Q: What does DFT-r2SCAN give for interstitial B in ScAl7N8 in Cm (an ordered alloy)?
A: The nearest-neighbor B-N distance (charge state +3) is 1.46 Å, the nearest-neighbor B-N distance (charge state +2) is 1.53 Å, the nearest-neighbor B-N distance (charge state +1) is 1.58 Å, the nearest-neighbor B-N distance (charge state -1) is 1.40 Å, the nearest-neighbor B-N distance (charge state -2) is 1.45 Å and the nearest-neighbor B-N distance (charge state -3) is 1.57 Å.

Q: What does DFT-r2SCAN give for an Al_Hf-H_i pair in orthorhombic HfO2 in Pca21, orthorhombic (charge -2, C1 symmetry, local vibrational mode: the highest of 3)?
A: The fractional contribution of the defect's hydrogen atom to the kinetic energy of the mode is 0.98.